According to r2SCAN+rVV10, a surface Ru atom (bonded to 9 Ru, and to S of the adsorbate; level with the adsorbate-free surface's top heavy atom; one of 2 alike) beside the adsorbed product of the step EtSH → SEt* + H* (EtSH dissociates at a bond to H) on uncovered (0001) face of ruthenium (surface coverage 0.99 nm⁻²) (remark: the product may have lower forms) has a d_min(Ru–Ru) of 2.59 angstrom, a maximum Ru–Ru bond length of 2.82 angstrom and a Ru–S bond length to the adsorbate of 2.28 angstrom.